Computed values

formula	symmetry	case	method	remark	result
chalcopyrite MgSiAs2	I-42d	Ge substituting for As, 1 in 16	r²SCAN	-	net spin moment of the cell 0.998 μB; largest spin moment on one atom 0.275 μB
ordered In0.5Ga0.5Bi (001)	P-4m2	4.7 Å film	DFT-LDA	doubtful: the k-mesh, or the interpolation on it, may be too coarse	work function 4.73 eV